Computed values

Calculations on a Zn atom (bonded to 4 O; to 5 O without the defect; 2.57 Å from the defect) at interstitial H (charge -1; as a hydroxyl; nearest metals Ga at 2.4 Å, In at 2.5 Å, Zn at 2.6 Å, In at 2.7 Å and Zn at 2.7 Å) in InGaZnO$_4$ quenched into the amorphous state at 270 K ps⁻¹ with HSE06 on r2SCAN geometries (remark: such values missed their lab check; a learned potential made the glass; it may ionize in a larger cell; metals trap two of the electrons, and in HSE06 such forms are almost never as stable as charge +1; includes a lasting rearrangement of the glass) yield a ⁶⁷Zn C_Q of 37.9 MHz.
With r2SCAN+rVV10, we obtain for the reaction O-H* + Ru(EtCp)2 → O-Ru(EtCp)* + EtCpH (Ru(EtCp)2 = bis(ethylcyclopentadienyl)ruthenium) at a full inhibitor layer of ethanol (bound by EtOH + OH* → C2H5O* + H2O; 4.1 per nm²), less one molecule per cell, on amorphous TiO$_2$ with 4.1 OH/nm² (lateral cell area: 1.46 nm²) (remark: not checked against measurements; one patch of a glass that a learned potential made; the separated products may be too high) a ΔE$_{rxn}$ (separated reactants → separated products) of 2.09 eV.